Simulation summary

With r2SCAN+U and HSE06, we obtain for calcite-type FeBO₃ a low-frequency dielectric constant of 13.9.
Calculations on MnRhSe₂ (Pmm2, no. 25) (absolute temperature 300 K) with r2SCAN+rVV10 yield a median phonon group velocity (heat-carrying modes, minimum-κ direction) of 1.0 km/s and a median relaxation time of heat-carrying phonons along the lowest-κ direction of 25 ps.
Calculations on SrBiO₂Br (Cmcm, no. 63) with r2SCAN (remark: without LO-TO splitting) yield a highest Γ-point phonon frequency of 558 1/cm.
Calculations on beta-LaB₅O₉ with r2SCAN yield a mean force-constant self-term for La of 173 N/m, a mean force-constant self-term for B of 605 N/m and a mean force-constant self-term for O of 426 N/m.